Crystal, Case, Method, Remark, Nuclear quadrupole coupling constant C_Q of ¹⁷O [MHz]
amorphous Ga-Zn-O with Ga:Zn = 1:5, "O atom (bonded to 1 Ga and 2 Zn; 3.13 Å from the defect) at an O vacancy (charge +2; the missing O was bonded to 1 Ga and 2 Zn; nearest metals Zn at 2.3 Å, Zn at 2.6 Å, Zn at 2.7 Å, Zn at 2.7 Å and Ga at 3.1 Å)", HSE06 on r2SCAN geometries, such values missed their lab check; a learned potential made the glass; includes a lasting rearrangement of the glass, 4.79
amorphous In-Ga-O with In:Ga = 1:1, "O atom (bonded to 1 In and 3 Ga at 1.88 to 2.34 Å), defect-free quenched configuration #3", HSE06 on r2SCAN geometries, "such values missed their lab check; a learned potential made the glass; the sign means little, as η is near 1", -3.30
amorphous In-Ga-O with In:Ga = 2:1, "O atom (bonded to 2 In and 2 Ga; 3.68 Å from the defect) at an O vacancy holding two H (charge +2; as one H on metal and a hydroxyl; the missing O was bonded to 3 In and 1 Ga; nearest metals In at 2.1 Å, Ga at 2.1 Å, In at 2.4 Å, In at 2.6 Å and In at 3.3 Å)", HSE06 on r2SCAN geometries, such values missed their lab check; a learned potential made the glass, 3.38
"amorphous mixed oxide of indium, gallium and zinc in the atomic proportions 5:1:6", "O atom (bonded to 1 In, 1 Ga and 2 Zn at 1.84 to 2.21 Å), defect-free quenched configuration #2", HSE06 on r2SCAN geometries, such values missed their lab check; a learned potential made the glass, -3.04